vacuum-separated ZrO₂ (101) slab containing 6 cation planes and constructed from the tetragonal structure (space group P42/nmc), indices based on a 3.6 × 3.6 × 5.2 Å cell, 2 H₂O uptake on each face, 2 Gd on the Zr sublattice with 1 O vacancy per 45 Å² cell, dopants in the innermost layers
functional: r2SCAN+rVV10
remark: not checked against measurements
mean change on doping in the bond vectors of cation layer 1 (counted from the surface, mean of both faces): 0.08 Å
mean change on doping in the bond vectors of cation layer 2 (counted from the surface, mean of both faces): 0.25 Å
mean change on doping in the bond vectors of cation layer 3 (counted from the surface, mean of both faces): 0.23 Å

a free-standing (010) film of 6 cation layers cut from polar orthorhombic (Pca21) Hf0.5Zr0.5O2, polar axis c, Hf and Zr in alternate planes, 2×1 cell, bare, doped with 2 La for Hf and 1 O vacancy per 53 Å² cell, dopants in the outermost cation layer
functional: r2SCAN+rVV10
remark: not checked against measurements; includes a lasting rearrangement of the host
mean change on doping in the bond vectors of cation layer 1 (counted from the face near the dopants): 1.03 Å
mean change on doping in the bond vectors of cation layer 2 (counted from the face near the dopants): 0.52 Å
mean change on doping in the bond vectors of cation layer 3 (counted from the face near the dopants): 0.15 Å
mean change on doping in the bond vectors of cation layer 4 (counted from the face near the dopants): 0.03 Å
mean change on doping in the bond vectors of cation layer 5 (counted from the face near the dopants): 0.01 Å
mean change on doping in the bond vectors of cation layer 6 (counted from the face near the dopants): 0.00 Å

a free-standing (100) film of 7 cation layers cut from rock salt (Fm-3m) MgO, 3×3 cell, bare, doped with 1 Ca for Mg per 79 Å² cell, dopants in the outermost cation layer
functional: r2SCAN+rVV10
remark: not checked against measurements
mean change on doping in the bond vectors of cation layer 1 (counted from the face near the dopants): 0.09 Å
mean change on doping in the bond vectors of cation layer 2 (counted from the face near the dopants): 0.02 Å
mean change on doping in the bond vectors of cation layer 3 (counted from the face near the dopants): 0.01 Å
mean change on doping in the bond vectors of cation layer 4 (counted from the face near the dopants): 0.00 Å
mean change on doping in the bond vectors of cation layer 5 (counted from the face near the dopants): 0.00 Å
mean change on doping in the bond vectors of cation layer 6 (counted from the face near the dopants): 0.00 Å

a free-standing (101) film of 6 cation layers cut from tetragonal (P42/nmc) HfO2, indexed on a 3.6 × 3.6 × 5.2 Å cell, bare, doped with 1 Ca for Hf and 1 O vacancy per 45 Å² cell, dopants in the middle layers
functional: r2SCAN+rVV10
remark: not checked against measurements; the doped film is only metastable
mean change on doping in the bond vectors of cation layer 1 (counted from the surface, mean of both faces): 0.20 Å
mean change on doping in the bond vectors of cation layer 2 (counted from the surface, mean of both faces): 0.29 Å
mean change on doping in the bond vectors of cation layer 3 (counted from the surface, mean of both faces): 0.28 Å

a free-standing (101) film of 6 cation layers cut from tetragonal (P42/nmc) HfO2, indexed on a 3.6 × 3.6 × 5.2 Å cell, bare, doped with 2 In for Hf and 1 O vacancy per 45 Å² cell, dopants in the middle layers
functional: r2SCAN+rVV10
remark: not checked against measurements; the doped film is only metastable
mean change on doping in the bond vectors of cation layer 1 (counted from the surface, mean of both faces): 0.19 Å
mean change on doping in the bond vectors of cation layer 2 (counted from the surface, mean of both faces): 0.28 Å
mean change on doping in the bond vectors of cation layer 3 (counted from the surface, mean of both faces): 0.24 Å

M-phase (P21/c) HfO₂ (-111) film with 6 layers of metal ions and vacuum on both sides, 2x1 cell, bare film, Al-doped at 2 Hf sites with 1 O vacancy, cell area 87 Å², dopants in the 2nd cation layer
functional: r2SCAN+rVV10
remark: not checked against measurements
mean change on doping in the bond vectors of cation layer 1 (counted from the face near the dopants): 0.20 Å
mean change on doping in the bond vectors of cation layer 2 (counted from the face near the dopants): 0.28 Å
mean change on doping in the bond vectors of cation layer 3 (counted from the face near the dopants): 0.08 Å
mean change on doping in the bond vectors of cation layer 4 (counted from the face near the dopants): 0.02 Å
mean change on doping in the bond vectors of cation layer 5 (counted from the face near the dopants): 0.01 Å
mean change on doping in the bond vectors of cation layer 6 (counted from the face near the dopants): 0.00 Å

vacuum-separated ZrO₂ (101) slab containing 6 cation planes and constructed from the tetragonal structure (space group P42/nmc), indices on the 3.6×3.6×5.2 Å cell, (1×2) cell, no passivation, 2 Y_Zr and 1 V_O per 91 Å² supercell, dopants at mid-slab
functional: r2SCAN+rVV10
remark: not checked against measurements
mean change on doping in the bond vectors of cation layer 1 (counted from the surface, mean of both faces): 0.14 Å
mean change on doping in the bond vectors of cation layer 2 (counted from the surface, mean of both faces): 0.15 Å
mean change on doping in the bond vectors of cation layer 3 (counted from the surface, mean of both faces): 0.21 Å

polar o-phase (Pca21) Hf₀.₅Zr₀.₅O₂ (010) film with 6 layers of metal ions and vacuum on both sides, polar axis c, Hf and Zr in alternate planes, 2×1 cell, bare, doped with 1 Ge for Hf per 53 Å² cell, dopants in the second cation layer
functional: r2SCAN+rVV10
remark: not checked against measurements
mean change on doping in the bond vectors of cation layer 1 (counted from the face near the dopants): 0.22 Å
mean change on doping in the bond vectors of cation layer 2 (counted from the face near the dopants): 0.33 Å
mean change on doping in the bond vectors of cation layer 3 (counted from the face near the dopants): 0.14 Å
mean change on doping in the bond vectors of cation layer 4 (counted from the face near the dopants): 0.06 Å
mean change on doping in the bond vectors of cation layer 5 (counted from the face near the dopants): 0.02 Å
mean change on doping in the bond vectors of cation layer 6 (counted from the face near the dopants): 0.01 Å

polar o-phase (Pca21) HfO₂ (001) film with 6 layers of metal ions and vacuum on both sides, polar along c, 1×2 in-plane supercell, 2 ion pairs adsorbed (OH⁻ on the positive side, H⁺ on the negative side), 2 substitutional lanthanum on hafnium sites and 1 oxygen vacancy per 52 Å² supercell, dopants in the cation plane nearest the positive polar surface
functional: r2SCAN+rVV10
remark: not checked against measurements
mean change on doping in the bond vectors of cation layer 1 (counted from the polarization's positive face): 0.88 Å
mean change on doping in the bond vectors of cation layer 2 (counted from the polarization's positive face): 0.27 Å
mean change on doping in the bond vectors of cation layer 3 (counted from the polarization's positive face): 0.08 Å
mean change on doping in the bond vectors of cation layer 4 (counted from the polarization's positive face): 0.03 Å
mean change on doping in the bond vectors of cation layer 5 (counted from the polarization's positive face): 0.02 Å
mean change on doping in the bond vectors of cation layer 6 (counted from the polarization's positive face): 0.01 Å

a free-standing (001) film of 6 cation layers cut from monoclinic (P21/c) HfO2, 2×1 cell, bare, doped with 1 Si for Hf per 53 Å² cell, dopants in the outermost cation layer
functional: r2SCAN+rVV10
remark: not checked against measurements; includes a lasting rearrangement of the host
mean change on doping in the bond vectors of cation layer 1 (counted from the face near the dopants): 0.54 Å
mean change on doping in the bond vectors of cation layer 2 (counted from the face near the dopants): 0.25 Å
mean change on doping in the bond vectors of cation layer 3 (counted from the face near the dopants): 0.07 Å
mean change on doping in the bond vectors of cation layer 4 (counted from the face near the dopants): 0.03 Å
mean change on doping in the bond vectors of cation layer 5 (counted from the face near the dopants): 0.02 Å
mean change on doping in the bond vectors of cation layer 6 (counted from the face near the dopants): 0.01 Å

a free-standing (-111) film of 6 cation layers cut from monoclinic (P21/c) ZrO2, with 2 H2O taken up on each face, doped with 2 La for Zr and 1 O vacancy per 44 Å² cell, dopants in the outermost cation layer
functional: r2SCAN+rVV10
remark: not checked against measurements; includes a lasting rearrangement of the host
mean change on doping in the bond vectors of cation layer 1 (counted from the face near the dopants): 0.52 Å
mean change on doping in the bond vectors of cation layer 2 (counted from the face near the dopants): 0.10 Å
mean change on doping in the bond vectors of cation layer 3 (counted from the face near the dopants): 0.03 Å
mean change on doping in the bond vectors of cation layer 4 (counted from the face near the dopants): 0.01 Å
mean change on doping in the bond vectors of cation layer 5 (counted from the face near the dopants): 0.00 Å
mean change on doping in the bond vectors of cation layer 6 (counted from the face near the dopants): 0.00 Å

isolated slab with 6 metal-atom layers built from bulk antipolar Pbca ZrO₂ in the (001) orientation, bare slab with 1 Sr replacing surface-layer Zr and 1 oxygen vacancy per 53 Å² in-plane cell, indices in the 10.1 × 5.3 × 5.1 Å basis
functional: r2SCAN+rVV10
remark: not checked against measurements
mean change on doping in the bond vectors of cation layer 1 (counted from the face near the dopants): 0.74 Å
mean change on doping in the bond vectors of cation layer 2 (counted from the face near the dopants): 0.31 Å
mean change on doping in the bond vectors of cation layer 3 (counted from the face near the dopants): 0.08 Å
mean change on doping in the bond vectors of cation layer 4 (counted from the face near the dopants): 0.04 Å
mean change on doping in the bond vectors of cation layer 5 (counted from the face near the dopants): 0.02 Å
mean change on doping in the bond vectors of cation layer 6 (counted from the face near the dopants): 0.01 Å

M-phase (P21/c) ZrO₂ (111) film with 6 layers of metal ions and vacuum on both sides, unpassivated, 1 Ge on Zr sites per 49 Å² surface cell, dopants in the central layers
functional: r2SCAN+rVV10
remark: not checked against measurements
mean change on doping in the bond vectors of cation layer 1 (counted from the surface, mean of both faces): 0.04 Å
mean change on doping in the bond vectors of cation layer 2 (counted from the surface, mean of both faces): 0.08 Å
mean change on doping in the bond vectors of cation layer 3 (counted from the surface, mean of both faces): 0.19 Å